harmonic transition-state theory on RPBE//rev-vdW-DF2 gives the reaction Rh(Cp)* → Rh* + (Cp)* on Rh(211) (remark: an adsorbate's ring lies on the surface, and has nearly left its metal) a base-10 logarithm of the forward reaction rate constant in s⁻¹ at 200 °C of 6.6, a base-10 logarithm of the forward reaction rate constant in s⁻¹ at 300 °C of 7.6 and a base-10 logarithm of the forward reaction rate constant in s⁻¹ at 400 °C of 8.4. harmonic transition-state theory on r2SCAN+rVV10//rev-vdW-DF2 predicts that the reaction of 1,3-cyclohexadiene (chd*) to cyclo[CH₂CHCHCHCHCH]* + H* on CO-covered Ir(111) with 5.8 CO per nm² (1.03 nm² cell, chd: 1,3-cyclohexadiene) (remark: the same calculation in rev-vdW-DF2 missed its lab check on clean surfaces' barriers; the layer rearranges into a higher form than its reference, and a lower one may exist; may be too fast, as any rise to the separated fragments isn't counted) has a base-10 logarithm of the forward reaction rate constant in s⁻¹ at 200 °C of 7.9, a base-10 logarithm of the forward reaction rate constant in s⁻¹ at 300 °C of 8.8 and a base-10 logarithm of the forward reaction rate constant in s⁻¹ at 400 °C of 9.4. harmonic transition-state theory on r2SCAN+rVV10//rev-vdW-DF2 gives the decomposition of surface-bound HCOOH to surface-bound CHOH and O on Mo(110) with 3.6 coadsorbed PF₃ per nm² (slab cell with a surface area of 1.12 nm²) (remark: the same calculation in rev-vdW-DF2 missed its lab check on clean surfaces' barriers) a base-10 logarithm of the forward reaction rate constant in s⁻¹ at 200 °C of 9.0, a base-10 logarithm of the forward reaction rate constant in s⁻¹ at 300 °C of 9.7, a base-10 logarithm of the forward reaction rate constant in s⁻¹ at 400 °C of 10.3 and a log10 of the reverse rate constant in s⁻¹ at 300 °C, per site at unit coverages of -1.4. harmonic transition-state theory on rev-vdW-DF2 predicts that O elimination from adsorbed RuO(chd), giving Ru(chd)* and O*, on Ru(0001) (chd: 1,3-cyclohexadiene) (remark: this method missed its lab check on barriers; an adsorbate's ring lies on the surface, and has nearly left its metal; the barrier may be far too high, as the path may not begin at the reactant's lowest pose) has a base-10 logarithm of the forward reaction rate constant in s⁻¹ at 200 °C of 7.6, a base-10 logarithm of the forward reaction rate constant in s⁻¹ at 300 °C of 8.7 and a base-10 logarithm of the forward reaction rate constant in s⁻¹ at 400 °C of 9.5. harmonic transition-state theory on optB88-vdW//rev-vdW-DF2 predicts that the surface reaction CF₂C(O)CHC(CF)O* → CC(O)CHC(CF₂)O* + F* over θ-CuAl₂(101) (Al/Cu termination) (remark: the same calculation in rev-vdW-DF2 missed its lab check on barriers) has a base-10 logarithm of the forward reaction rate constant in s⁻¹ at 200 °C of 11.8, a base-10 logarithm of the forward reaction rate constant in s⁻¹ at 300 °C of 11.9, a base-10 logarithm of the forward reaction rate constant in s⁻¹ at 400 °C of 12.0 and a log10 of the reverse rate constant in s⁻¹ at 300 °C, per site at unit coverages of -8.9.